DFT results

* trigonal WSiC2 (P3m1): DFT (LDA) mean density of states in a window of roughly ±0.4 eV centred on EF 0.349 states/eV per atom
* Pd2Ni2GeSi3 (Pm), neutral Ge interstitial, 32-atom cell: DFT-r2SCAN mean density of states in a window of roughly ±0.4 eV centred on EF 0.311 states/eV per atom
* tetragonal Ti5Te4 (I4/m), neutral Ti-on-Te antisite defect (Ti_Te), 27-atom cell: DFT-PBEsol mean density of states in a window of roughly ±0.4 eV centred on EF 0.895 states/eV per atom
* monoclinic Sn3Ge5 (Cm): DFT-PBE mean density of states in a window of roughly ±0.4 eV centred on EF 0.194 states/eV per atom